At the r2SCAN level, LaP2O2N3 (P21/c) shows a modulus of elasticity in shear of 73 GPa and an elastic modulus of 188 GPa.
According to r2SCAN+rVV10, rhombohedral ordered Sn$_{0.5}$Si$_{0.5}$F$_3$ (R$\bar{3}$) has a modulus of elasticity in shear of 14 GPa and an elastic modulus of 36 GPa.
At the r2SCAN level, cubic ordered Hg$_{0.25}$Zn$_{0.75}$Te (P$\bar{4}$3m) shows a modulus of elasticity in shear of 21 GPa and an elastic modulus of 56 GPa.
According to r2SCAN, tetragonal HfPt$_2$ (I4/mmm) has a modulus of elasticity in shear of 59 GPa and an elastic modulus of 161 GPa.
According to r2SCAN, orthorhombic Ti$_3$W$_2$C$_4$N (Pmma) has a modulus of elasticity in shear of 229 GPa and an elastic modulus of 556 GPa.
According to r2SCAN, hexagonal CoTa$_3$S$_6$ (P6$_3$22) has a modulus of elasticity in shear of 66 GPa and an elastic modulus of 160 GPa.
At the r2SCAN+U level, CrSiO3 (Pnma) shows a modulus of elasticity in shear of 68 GPa and an elastic modulus of 178 GPa.
At the r2SCAN level, RePt2 (Immm) shows a modulus of elasticity in shear of 158 GPa and an elastic modulus of 409 GPa.
At the r2SCAN level, Ti10Ge5N18 (Cm) shows a modulus of elasticity in shear of 119 GPa and an elastic modulus of 298 GPa.
According to r2SCAN, PbCl2-type CaF$_2$ has a modulus of elasticity in shear of 36 GPa and an elastic modulus of 95 GPa. When CaF2 (Fm-3m) is measured, the shear modulus is 43.1 GPa (273.1 K, Hill average of single-crystal constants) and the Young's modulus is 98.6 GPa (polycrystal, hot-pressed).
According to r2SCAN+rVV10, monoclinic SnSiSeS (P2$_1$/m) has a modulus of elasticity in shear of 19 GPa and an elastic modulus of 46 GPa.
At the r2SCAN+rVV10 level, orthorhombic MgBe$_4$Te$_5$ (Cmc2$_1$) shows a modulus of elasticity in shear of 32 GPa and an elastic modulus of 80 GPa.
According to r2SCAN+rVV10, trigonal CaPbCdF$_6$ (P3m1) has a modulus of elasticity in shear of 30 GPa and an elastic modulus of 82 GPa.
At the r2SCAN level, orthorhombic MgAgAl (Cmcm) shows a modulus of elasticity in shear of 38 GPa and an elastic modulus of 99 GPa.
According to r2SCAN, rhombohedral Hf$_2$In$_2$N (R$\bar{3}$m) has a modulus of elasticity in shear of 49 GPa and an elastic modulus of 130 GPa.
According to r2SCAN, apatite-type Sr$_5$(AsO$_4$)$_3$F has a modulus of elasticity in shear of 36 GPa and an elastic modulus of 93 GPa.